Computed values

According to r2SCAN+U, VMnAsO6 in P-31c has a mean spins with what they induce (Mn) of 5 μB.
According to DFT-r2SCAN, Ba2NiPaS5 in Cmc21 has a mean spins with what they induce (Ni) of 0.83 μB.